Simulation summary

Within r²SCAN+rVV10 with HSE06 band edges, a N_{S} center in ottemannite Sn2S3 (4c position, (x, y, z) = (0.02, 0.25, 0.39), growth chemical potentials minimizing the defect's E_form) is found to have a formation energy with Fermi level at valence band top (charge +1) of 2.56 eV, a formation energy with Fermi level at valence band top (charge 0) of 2.60 eV and a formation energy with Fermi level at valence band top (charge -1) of 2.99 eV.
Within DFT-HSE06, a Sn_{Bi} center in trigonal Bi4In2S9 (space group P-3c1, no. 165) (crystallographic site 4d, x/a = 1/3, y/b = 2/3, z/c = 0.02) is found to have a transition level above valence band (+1/-1) of 0.64 eV and a transition level below conduction band (+1/-1) of 0.61 eV.